At the Boltzmann equation in r2SCAN+U level, CdNi2O4 in I41/amd (remark: without scattering by spins) shows a ratio of the best direction's lattice thermal conductivity to the worst's at 300 K by the Boltzmann equation in r2SCAN+U of 1.38, a lattice thermal conductivity in its worst direction at 300 K by the Boltzmann equation in r2SCAN+U of 6.96 W/(m K) and a mean lattice thermal conductivity at 300 K by the Boltzmann equation in r2SCAN+U of 8.73 W/(m K). At the r2SCAN level, LiGdCl4 in I41/a, #88 shows a calculated least direct gap of 3.58 eV and a calculated band gap with spin-orbit coupling of 3.34 eV. At the r2SCAN level, LiZn3Ga in Cmcm, #63 shows a volume of 15 Å³/atom. According to r2SCAN, Ruddlesden-Popper Ca2MnO4 in I41/acd, #142 has a bulk modulus of 158 GPa. At the r2SCAN level, Cd2InMo3Se8 in R-3m shows a largest atomic moment of 2.17 μB, a magnetisation of 0.00 T and a lead of parallel spins over the best other order of -41 meV per magnetic atom. At the Boltzmann equation in r2SCAN level, MgHgSi2As4 in I-4 shows a share of the lattice thermal conductivity that is tunnelling between modes at 300 K by the Boltzmann equation in r2SCAN of 2.47 %, a ratio of the best direction's lattice thermal conductivity to the worst's at 300 K by the Boltzmann equation in r2SCAN of 1.25, a lattice thermal conductivity in its worst direction at 300 K by the Boltzmann equation in r2SCAN of 3.07 W/(m K), a mean width of the phonons, as a share of their frequency, at 300 K by the Boltzmann equation in r2SCAN of 1.38 %, a mean lattice thermal conductivity at 300 K by the Boltzmann equation in r2SCAN of 3.59 W/(m K) and a mean lattice thermal conductivity in r2SCAN at 300 K in grains of 50 nm of 1.7 W/(m K). According to r2SCAN+U, Hg2NiTeO6 in R-3, #148 has a free path beyond which half of the heat is carried at 300 K by the Boltzmann equation in r2SCAN+U of 41.6 nm and a share of the heat-carrying phonons' scattering that is by four-phonon collisions at 300 K by the Boltzmann equation in r2SCAN+U of 19.9 %. According to an optimally tuned hybrid (PBE-based), CaCu2S2 in P-3m1, #164 has a tuned share of exact exchange at short range of 25.7 % and a spread of the Wannier function that it's tuned on of 2.46 Å². At the r2SCAN+U level, Mg3VO4 in I4/mmm shows a shear modulus of 128 GPa and a Young's modulus of 307 GPa. According to Boltzmann equation in r2SCAN, ZrGe2O6 in P42/mnm, #136 has a share of the lattice thermal conductivity that is tunnelling between modes at 300 K by the Boltzmann equation in r2SCAN of 7.85 %, a ratio of the best direction's lattice thermal conductivity to the worst's at 300 K by the Boltzmann equation in r2SCAN of 1.20, a lattice thermal conductivity in r2SCAN at 300 K in the worst direction of 9.00 W/(m K), a mean width of the phonons, as a share of their frequency, at 300 K by the Boltzmann equation in r2SCAN of 2.26 % and a mean lattice thermal conductivity at 300 K by the Boltzmann equation in r2SCAN of 9.61 W/(m K). At the r2SCAN level, V6PdGa in Pm-3, #200 shows a bulk modulus of 157 GPa. According to HSE06, Ca2P6O17 in P21 has a calculated band gap of 7.6 eV.